(2×1) Si(100) with I on every dimer atom, one each, etch step F(g) → F (on its neighbour Si), with none of the surface's bonds parted (the first reaction of F• near the Si-Si dimer bond of (*Si)2(*SiI)SiI), 1.18 nm² cell
functional: r2SCAN+rVV10
remark: includes the strain of a crowded layer; its electronic state is in doubt; the etchant has already bound at the start; the saddle may be that of another motion
silicon-fluorine distance in the transition-state geometry, for the bond that forms: 2.03 Å
lower bound on the imaginary-mode wavenumber of the transition state: 258 cm-1